Simulation summary

| Crystal | Space group | Case | Method | Average Mössbauer isomer shift (IS) referenced to InSb [mm/s] |
|---|---|---|---|---|
| La3YSb3 (lanthanum yttrium antimonide) | C2 | 121Sb Mössbauer effect | r²SCAN+rVV10 | 1.37 |
| Cs2SrCdSb2 | Pmc21 | 121Sb Mössbauer spectrum | r²SCAN+rVV10 | 0.77 |
| HfCrSb4 (hafnium chromium antimonide) | Cm | 121Sb Mössbauer effect | DFT-r2SCAN | -0.96 |
| SrIrSb2 (strontium iridium antimonide) | Immm | 121Sb Mössbauer effect | r²SCAN+rVV10 | 0.58 |
| Rb2PbSb2 (rubidium lead antimonide) | C2/m | 121Sb Mössbauer effect | r²SCAN+rVV10 | -0.94 |
| Ra2NiSb2 (radium nickel antimonide) | C2/m | 121Sb Mössbauer effect | r²SCAN+rVV10 | 0.77 |
| BaCaSb4 | Pm | 121Sb Mössbauer spectrum | r²SCAN+rVV10 | -1.14 |
| MnCo3Sb12 | R-3 | 121Sb Mössbauer spectrum | DFT-r2SCAN | -0.79 |
| fülöppite (Pb3S15Sb8) | - | 121Sb Mössbauer effect | r²SCAN+rVV10 | -5.13 |
| Sr2Pt4InSb3 (strontium platinum indium antimonide) | P-4m2 | 121Sb Mössbauer effect | DFT-r2SCAN | 1.40 |
| Ca2N2Sb3Y4 | I4/mmm | 121Sb Mössbauer effect | r²SCAN+rVV10 | 1.80 |